Computed values

formula, system, functional, remark, result
In-doped wurtzite GaN with In on 8.33% of cation sites, "(0001) growth plane, +2% biaxial strain, one quasi-random Ga₄₄In₄N₄₈ simulation cell, free of domain walls", GGA-PBEsol, the same calculation in r2SCAN+rVV10 missed its lab check, "clamped-film piezoelectric coefficient d33,f along the film normal 3.20 pm/V"
"ZrO₂:Ge (Pca2₁, Ge on 6.25% of cation sites)", "(001) film, -2% biaxial strain, Zr₃₀Ge₂O₆₄ SQS cell, single domain, axis 1 = long axis, axis 3 ∥ P (fluorite reference)", GGA-PBEsol, not checked against measurements, "clamped-film piezoelectric coefficient d33,f along the film normal -3.00 pm/V"
polar orthorhombic (Pca21) Hf0.5Zr0.5O2 with Si on 6.25% of the cation sites, "stress-free, one quasi-random Hf15Zr15Si2O64 cell, single domain, axis 1 the long one and 3 along the polarization as counted from fluorite", GGA-PBEsol, not checked against measurements, "d33,f with in-plane substrate clamping, along c -4.88 pm/V"
Y-doped wurtzite AlN with Y on 16.7% of cation sites, "(0001) growth plane, -3% biaxial strain, one quasi-random Al₄₀Y₈N₄₈ simulation cell, free of domain walls", r2SCAN+rVV10, this method missed its lab check, "clamped-film piezoelectric coefficient d33,f along the film normal 3.28 pm/V"
polar orthorhombic (Pca21) Hf0.5Zr0.5O2 with Be on 3.12% of the cation sites and compensating vacancies on 1.56% of the O sites, "(001) film at +2% biaxial strain, one quasi-random Zr16Hf15BeO63 cell, single domain, axis 1 the long one and 3 along the polarization as counted from fluorite", GGA-PBEsol, not checked against measurements, "clamped-film piezoelectric coefficient d33,f along the film normal -5.64 pm/V"
"Pca2₁ Hf₀.₅Zr₀.₅O₂ with 3.12% Sr on cation sites, compensated by vacancies on 1.56% of O sites", "(001) film, -1% biaxial strain, Zr₁₆Hf₁₅SrO₆₃ SQS cell, single domain, axis 1 = long axis, axis 3 ∥ P (fluorite reference)", GGA-PBEsol, not checked against measurements, "clamped-film piezoelectric coefficient d33,f along the film normal -3.03 pm/V"
wurtzite Al0.67Sc0.33N with Y on 16.7% of the cation sites, "(0001) film at -1% biaxial strain, one quasi-random Al24Sc16Y8N48 cell, single domain", DFT-LDA, the same calculation in r2SCAN+rVV10 missed its lab check, "clamped-film piezoelectric coefficient d33,f along the film normal 18.29 pm/V"
cation-codoped polar orthorhombic HfO₂ containing Ga (12.5% of cation sites) and Ta (12.5% of cation sites), "fully relaxed (zero stress), one Hf₂₄Ga₄Ta₄O₆₄ SQS realization, single ferroelectric domain, Voigt axes 1 ∥ long lattice vector and 3 ∥ P counted from fluorite", r²SCAN, not checked against measurements; the polar phase is strongly distorted; functionals disagree widely, "d33,f with in-plane substrate clamping, along c -11.88 pm/V"
polar orthorhombic (Pca21) Hf0.5Zr0.5O2 with Ti on 6.25% of the cation sites, "(001) film at +1% biaxial strain, one quasi-random Hf15Zr15Ti2O64 cell, single domain, axis 1 the long one and 3 along the polarization as counted from fluorite", r2SCAN+rVV10, not checked against measurements, "clamped-film piezoelectric coefficient d33,f along the film normal -6.14 pm/V"
"Pca2₁ Hf₀.₅Zr₀.₅O₂ with 3.12% Zn on cation sites, compensated by vacancies on 1.56% of O sites", "(111) film, -2% biaxial strain, Zr₁₆Hf₁₅ZnO₆₃ SQS cell, single domain, axis 1 = long axis, axis 3 ∥ P (fluorite reference)", r²SCAN, not checked against measurements, "clamped-film piezoelectric coefficient d33,f along the film normal -3.77 pm/V"
wurtzite AlN with Mg on 25% of the cation sites and Ta on 12.5% of the cation sites, "(0001) film at +3% biaxial strain, one quasi-random Al30Mg12Ta6N48 cell, single domain", r²SCAN, the same calculation in r2SCAN+rVV10 missed its lab check; functionals disagree widely, "clamped-film piezoelectric coefficient d33,f along the film normal 22.75 pm/V"
Sc-doped wurtzite GaN with Sc on 50% of cation sites, "(0001) growth plane, -2% biaxial strain, one quasi-random Ga₂₄Sc₂₄N₄₈ simulation cell, free of domain walls", GGA-PBEsol, the same calculation in r2SCAN+rVV10 missed its lab check, "clamped-film piezoelectric coefficient d33,f along the film normal 8.99 pm/V"